Simulation summary

Formula & Symmetry & observed & Method & Result \\
\hline
VBr3 & C2/m & VBr3 (R-3): density = 4.2 g/cm³ (293 K, pyknometry) & r2SCAN+U & calculated density 4.08 g/cm3; signed distance to the hull of all other phases (positive above) -55 meV/atom \\
Sr2CrRuO6 & Cmc21, no. 36 & - & DFT (r2SCAN) & calculated density 5.72 g/cm3; signed distance to the hull of all other phases (positive above) 25 meV/atom; cohesive energy Ec 5.44 eV atom⁻¹ \\
CsAgFeF6 & C2/c & - & r2SCAN+U & calculated density 4.42 g/cm3; signed distance to the hull of all other phases (positive above) 2 meV/atom \\
KLiP2O6 & C2, no. 5 & - & DFT (r2SCAN) & calculated density 2.47 g/cm3; signed distance to the hull of all other phases (positive above) 34 meV/atom; cohesive energy Ec 5.04 eV atom⁻¹ \\
Na2MnOF4 & P4/m & - & r2SCAN+U & calculated density 3.03 g/cm3; signed distance to the hull of all other phases (positive above) 82 meV/atom \\
UAg2Ge2 & I4/mmm & - & DFT (PBE) & calculated density 9.94 g/cm3; signed distance to the hull of all other phases (positive above) 147 meV/atom; cohesive energy Ec 3.79 eV atom⁻¹; density of states at the Fermi energy 0.60 per eV per atom \\
Cs2Hg6S7 & P42nm, no. 102 & density = 6.94 g/cm³ (tetragonal, calculated from X-ray cell) & r2SCAN+rVV10 & calculated density 6.87 g/cm3; cohesive energy Ec 2.38 eV atom⁻¹ \\
Mg3Pd4Au3Sn2 & P-3m1, no. 164 & - & DFT (r2SCAN) & calculated density 10.79 g/cm3; cohesive energy Ec 3.75 eV atom⁻¹; density of states at the Fermi energy 0.32 per eV per atom \\
K2PdC2 & P-3m1, no. 164 & - & DFT (r2SCAN) & calculated density 2.91 g/cm3; signed distance to the hull of all other phases (positive above) -25 meV/atom; cohesive energy Ec 4.27 eV atom⁻¹ \\
beta-diniobium carbide & - & Nb2C (hexagonal, P63/mmc): cohesive energy = 8.1 eV per atom (atomization energy from thermochemical data at 298 K); Nb2C (phase not stated): density = 7.8 g/cm³ & r2SCAN+rVV10 & calculated density 7.84 g/cm3; cohesive energy Ec 7.67 eV atom⁻¹; density of states at the Fermi energy 0.36 per eV per atom \\
Tl3LaBr6 & Pmc21, no. 26 & - & DFT (PBE) & calculated density 5.65 g/cm3; signed distance to the hull of all other phases (positive above) 31 meV/atom; cohesive energy Ec 3.16 eV atom⁻¹ \\
rock-salt thorium monophosphide & - & density = 8.813 g/cm³ (X-ray), cohesive energy = 1270 kJ/mol (heats of formation) & DFT (r2SCAN) & calculated density 8.64 g/cm3; cohesive energy Ec 6.40 eV atom⁻¹; density of states at the Fermi energy 0.603 per eV per atom \\